Calculated properties

Crystal & System & Method & Remark & Vacuum-level shift ΔE_vac from the unmodified surface, with the slab-interior potential as reference [eV] \\
\hline
bare buckled-dimer Si(100), p(2×2) cell, following bromine adsorption to 3.4 × 10¹⁴ cm⁻² & 1.18 nm² cell & rev-vdW-DF2//r2SCAN+rVV10 & r2SCAN+rVV10 missed its lab check on level shifts & 0.32 \\
hydroxylated monoclinic HfO2(-111) with 2.3 terminal and 2.3 bridging OH per nm², after adsorption of 4.6 HF per nm² & 1.31 nm² cell & RPBE//r2SCAN+rVV10 & a rebuilt layer, which a real surface needn't reach & -0.47 \\